Calculations on Ni(iPr-amd)2 adsorbed on Ni/Si-terminated NiSi(111) precovered with 3.9 I per nm² (1.54 nm² cell, iPr-amd: N,N'-diisopropylacetamidinate) with r²SCAN+rVV10//rev-vdW-DF2 (remark: the same calculation in rev-vdW-DF2 missed its lab check on clean surfaces; the clean surface was searched harder than the layer; it binds differently on the clean surface) yield a shift in adsorption energy vs. the clean surface (positive if weaker) of 2.31 eV.
With r2SCAN, we obtain for an O atom (bonded to 1 Ga and 3 Zn; 3.16 Å from the defect) at an O vacancy holding one H (charge -1; as H on metal; the missing O was bonded to 1 Ga and 3 Zn; nearest metals Ga at 1.6 Å, Zn at 1.7 Å, Zn at 2.1 Å, Zn at 2.2 Å and Zn at 3.0 Å) in amorphous gallium zinc oxide with an atomic Ga:Zn ratio of 1:5 (remark: such values missed their lab check; a learned potential made the glass; it may ionize in a larger cell; metals trap two of the electrons, and in HSE06 such forms are almost never as stable as charge +1) a ¹⁷O C_Q of -2.27 MHz and a η (EFG) of 0.88.
Calculations on Co_i in Ta5N6 in P63/mcm, hexagonal with RPBE on r²SCAN geometries (remark: not checked against measurements) yield a Co defect formation energy (reference: elemental bulk Co) of 2.88 eV.
Calculations on Pt(CH3)2(CO)2 adsorbed on silicon-terminated PtSi(011) (lattice axes b < a < c) with a precoverage of 5.7 Cl per nm² (A = 1.58 nm²) with optB88-vdW//rev-vdW-DF2 (remark: the same calculation in rev-vdW-DF2 missed its lab check on clean surfaces; the surface itself rearranges; it may split as it lands; it binds differently on the clean surface) yield a shift in adsorption energy vs. the clean surface (positive if weaker) of 0.89 eV.
With PBEsol, we obtain for H diffusion along the coincidence interface of Ru(0001) with N-terminated wurtzite AlN(000-1) (4:3 coincidence cell, rotation angle 30°, AlN strained by 0.5% and 0.5%) (remark: the same calculation in r2SCAN missed its lab check; an idealized interface) an energy difference between substitutional H and the most stable state of H there of 0.72 eV and a relative energy of interstitial H, referenced to the most stable H state there of 0.00 eV.
Calculations on an ordered monolayer of the phosphonic acid C7H9O3P (R-PO(OH)2 → RPO3H* + ½ H2, R = benzyl) on bare Ru(0001) surface (areal density 4.54 nm⁻², 2-molecule supercell) with rev-vdW-DF2 yield an average number of bonds between adsorbate and surface, Nb of 3 per molecule and an average length of the bonds between the molecule's oxygen and surface ruthenium of 2.24 angstrom.
Calculations on the band of the twist of CH2 bonded to C and Ru (mixed with the rock of CH2 bonded to C and Ru; the lower in wavenumber of 2 such; one mode per cell) at the reacting site after the step Ru(dmbd)(CO)3 → Ru(dmbd)(CO)2* + CO* (dmbd = 2,3-dimethylbutadiene) on clean Al(111) surface (simulation cell of 1.1 nm²) with rev-vdW-DF2 (remark: not checked against measurements; the product may have lower forms) yield an IIR per cell (E ⊥ surface) of 0.3 km/mol.
Calculations on W_Al in rhombohedral LAO (using elemental reference phases for the atomic chemical potentials) with rev-vdW-DF2 with HSE06 band edges (remark: not checked against measurements) yield a midgap formation energy of 3.52 eV and a lowest-formation-energy charge state at midgap of 3 e.
Calculations on the gas-phase ligand-exchange reaction MoH(O)2Cl + BH3 → MoH2(O)2 + BH2Cl with ωB97X-D3(BJ) yield a d(Mo-Cl) for the reacting bond of reactant 1 of 2.24 angstrom, a Mayer bond order of the reacting Mo-Cl bond in the first reactant of 1.00, a Mo partial charge in the first reactant (Hirshfeld scheme) of 0.86 e, a length of the reacting B–H bond in the second reactant of 1.20 angstrom, a Mayer's bond order for the reacting boron-hydrogen bond in the second-listed reactant of 0.98 and a q(B) (Hirshfeld, second reactant) of 0.18 e.
With r2SCAN, we obtain for N on O's site with added H near the interface of amorphous HfO2 on amorphous In2O3 (5.5 Å into the amorphous In2O3 from interface 1) (remark: one site in one model; a metastable level in HSE06; the glass itself may hold the carrier; the passivant doesn't stay bonded at the defect; includes a wider rearrangement of the stack; the same calculation in HSE06 missed its lab check) a (+2/+1) charge transition level above the VBM of amorphous In2O3 of 0.51 eV.
With harmonic transition-state theory on RPBE//rev-vdW-DF2, we obtain for the reaction SiH4* → SiH3* + H* on Si-terminated IrSi(011) (axes b < a < c) precovered with 2.5 CH2CHCH2 per nm² (A = 1.57 nm²) a log₁₀(k_−1/s⁻¹), reverse step, per site with θ = 1 for each reacting adsorbate, T = 300 °C of -4.2.
With r²SCAN+rVV10, we obtain for initially bare rutile SnO2(110), after replacing 2.3 O per nm² by S (1.29 nm² cell) (remark: sensitive to the slab's thickness) an avg. Bader partial charge, added S on 2 Sn of -0.86 e and a r(S-Sn), average bond length for added S atoms bonded to 2 Sn of 2.397 angstrom.
With r²SCAN+rVV10, we obtain for near-interface V_O, amorphous SiO2 on 1L MoS2 (1.8 Å into the a-SiO2 from interface 1) (remark: one site in one model; shallow levels aren't counted; includes a wider rearrangement of the stack) an energetically favored charge state with EF at the top of the valence band of monolayer MoS2 of 2 e and a stable charge state with the Fermi level at the conduction band minimum of monolayer MoS2 of 0.00 e.
Calculations on a Zn atom (neighbours O at 1.96, 1.97 and 1.97 Å; H at 1.63 Å; nearest metal Zn at 2.86 Å; 1.63 Å from the defect) at interstitial H (charge -1; as H on metal; nearest metals Zn at 1.6 Å, In at 1.9 Å, Zn at 2.2 Å, Zn at 3.1 Å and In at 3.2 Å) in amorphous indium zinc oxide with an atomic In:Zn ratio of 1:5 with r²SCAN ΔSCF (remark: not checked against measurements; a learned potential made the glass; usually not the lowest form at this charge; includes a lasting rearrangement of the glass; without the cell's charged background, about 0.2 eV higher per unit of positive charge) yield a Zn 2p chemical shift in binding energy, referenced to the average of all Zn sites in the defect-free film of 0.40 eV.
Calculations on SiI3N(C(CH3)(NCH3))(CH3)* → SiI2N(C(CH3)(NCH3))(CH3)* + I* on the Co/Si-terminated CoSi2(110) surface with harmonic transition-state theory on RPBE//rev-vdW-DF2 (remark: the saddle has no imaginary mode on a rigid slab; DFT didn't follow the whole path) yield a log₁₀(k_−1/s⁻¹), reverse step, per site with θ = 1 for each reacting adsorbate, T = 300 °C of -9.6 and a log10 of the reactive sticking coefficient at 300 °C of -21.4.
With LC-ωPBE-D3(BJ)/SMD//B3LYP-D4, we obtain for the reaction of HF with Si(GeH3)(OH)2–GeH3 (model compound for SiGe) that cleaves the Si–Ge linkage in aqueous solution (without additional explicit water molecules, etchant 1 mol L⁻¹, direct path (no adduct)) (remark: this method missed its lab check) a Gibbs free energy of association of the separated reactants into the reactant complex at 25 °C of 4.4 kJ/mol, a ΔG‡ relative to separated reactants (Si-F forming, Si-Ge breaking, H transfer, 25 °C) of 159.5 kJ/mol and a relative Gibbs energy of the post-reaction complex (25 °C, separated reactants as zero) of -112.4 kJ/mol.